formula, symmetry, system, theory, remark, result, experiment
Hf2Mn3Al, R-3m, (0001) surface, r2SCAN, -, work function 3.85 eV, -
Mg₂Sc₂Se₅, "P2/m, no. 10", -, r2SCAN+rVV10, -, magnetic moment per atom 0.00 μB/atom, -
Bi₂CoTe₅, "P-3m1, no. 164", -, r2SCAN+rVV10, -, ΔE_f -0.13 eV/atom, -
Mn₂N₃, "P-3m1, no. 164", "double counting: following, bands: pbesol, kelvin: 600", PBEsol+DMFT at 600 K, -, magnetic-ion share of the DMFT DOS at the gap edge where that share is smaller (0 if gapless or if a wide band sets the gap) 0.00 %; mean persistent Mn moment (DMFT) 0.30 μB, -
GaTiSbO₆, "Fdd2, no. 43", -, r2SCAN+rVV10, -, density 5.25 g cm⁻³; E_hull (compound itself excluded from the hull) 67 meV/atom; cohesive energy E_c 5.40 eV/atom, -
Mn8Cu3Ga5, P4/mmm, -, r2SCAN, -, theoretical band-gap energy 0.00 eV, -
alpha-strontium orthophosphate, "R-3m, no. 166", -, r2SCAN, -, ΔE_f -3.16 eV/atom, formation enthalpy = -980 kcal/mol (298 K)
γ-germanium(IV) nitride, "Fd-3m, no. 227", -, r2SCAN, -, r2SCAN high-frequency relative permittivity 6.31, -
brownmillerite-type Ca₂MnFeO₅, -, -, r2SCAN+U, -, magnetic moment per atom 0.00 μB/atom, -
Mg₃FeInN₄, "Pbcn, no. 60", -, r2SCAN, -, theoretical band-gap energy 1.34 eV, -
CaCuBi, P63/mmc, -, r2SCAN, -, shear modulus of elasticity 32 GPa; Young's modulus 79 GPa, -
Nb₂Se₃, "P2₁/m, no. 11", -, r2SCAN, -, density 6.80 g cm⁻³; E_hull (compound itself excluded from the hull) 38 meV/atom; cohesive energy E_c 5.09 eV/atom; Fermi-level density of states 0.40 per eV per atom, "density = 7.012 g/cm³ (Mo2S3 type, X-ray density, X-ray diffraction)"
Mn₂CoSi₃, "P3, no. 143", -, r2SCAN, -, mean atomic volume 11.3 Å3/atom, -
AgAsO₃, "R-3, no. 148", -, AFQMC on cohesion (against r2SCAN), -, AFQMC correction to E_coh 0.04 eV/atom, -
SrZnAl₂S₅, "C222, no. 21", -, r2SCAN, -, mean atomic volume 22.5 Å3/atom, -
CrVTe₄, "P2₁/c, no. 14", -, r2SCAN+rVV10, the magnetic order is undecided, magnetic moment per atom 0.87 μB/atom, -